DFT results

Mo2CoNiSi2 (space group R3m, rhombohedral) by DFT-r2SCAN => heat of formation -0.06 eV atom⁻¹
Ti4W (space group P21/m, monoclinic) by r2SCAN+SOC (remark: doubtful: it includes the strain energy of another functional's geometry) => heat of formation 0.06 eV atom⁻¹
magnesium ditelluride (space group Pnnm, orthorhombic) by DFT-PBEsol => heat of formation -0.53 eV atom⁻¹
Hf2Ti2C3N (space group R-3m, rhombohedral) by DFT-HSE06 (remark: doubtful: it includes the strain energy of another functional's geometry) => heat of formation -1.20 eV atom⁻¹
Sr5Nb2V2O15 (space group P3m1, trigonal) by DFT-PBEsol => heat of formation -2.94 eV atom⁻¹
ZnPSeS2 (space group C2/m, monoclinic) by DFT (LDA) (remark: doubtful: it includes the strain energy of another functional's geometry) => heat of formation -0.42 eV atom⁻¹
Y8Ti (space group I4/mmm, tetragonal) by DFT-r2SCAN => heat of formation 0.14 eV atom⁻¹
RuIrS4 (space group P21/c, monoclinic) by DFT-PBEsol => heat of formation -0.58 eV atom⁻¹
Hf4InC2Sb (space group P-6m2) by DFT-HSE06 (remark: doubtful: it includes the strain energy of another functional's geometry) => heat of formation -0.83 eV atom⁻¹
ordered Zn2MgIn0.25Ga0.75 (space group P-1, triclinic) by DFT (LDA) (remark: doubtful: it includes the strain energy of another functional's geometry) => heat of formation 0.05 eV atom⁻¹
Ba4Mg5La (space group P4/mmm, tetragonal) by DFT-PBEsol => heat of formation -0.06 eV atom⁻¹
ordered Cs0.5K0.5S (space group P-62m, hexagonal) by PET-OMAD-S (machine-learned potential) => heat of formation -0.97 eV atom⁻¹